| Crystal | Case | Theory | Remark | Generalized stacking fault energy [mJ/m²] |
|---|---|---|---|---|
| the midpoint of the slip by 1/6[11-2] on (111) in a random fcc Al0.917Ga0.083 alloy | without segregation | PBEsol on r2SCAN geometries | not checked against measurements | 144 |
| halfway point of the 1/2[1-11](110) slip path in a random bcc W0.917Re0.083 alloy | without solute segregation | DFT (r2SCAN) | not checked against measurements | 1780 |
| the midpoint of the slip by 1/6[11-2] on (111) in a random fcc Cu0.917Ga0.083 alloy | without segregation | DFT (r2SCAN) | not checked against measurements | 156 |
| the midpoint of the slip by 1/6[11-2] on (111) in a random fcc Cu0.25Pd0.75 alloy | without segregation | RPBE on r2SCAN geometries | not checked against measurements | 181 |
| the midpoint of the slip by 1/6[11-2] on (111) in a random fcc Cu0.75Zn0.25 alloy | without segregation | RPBE on r2SCAN geometries | not checked against measurements | 119 |
| midpoint of the 1/6[11-2](111) slip path in a random fcc Al0.917Zn0.083 alloy | without solute segregation | DFT (r2SCAN) | not checked against measurements | 208 |
| midpoint of the 1/6[11-2](111) slip path in a random fcc Al0.917Ge0.083 alloy | without solute segregation | PBEsol on r2SCAN geometries | not checked against measurements | 128 |
| the midpoint of the slip by 1/6[11-2] on (111) in a random fcc Ag0.75Au0.25 alloy | without segregation | DFT (r2SCAN) | not checked against measurements | 101 |